- Ti2AsTe2 (R-3m): r²SCAN+rVV10 heat of formation -0.94 eV per atom
- scandium iron carbide ScFeC2 (P4/nmm): r2SCAN meta-GGA heat of formation -0.29 eV per atom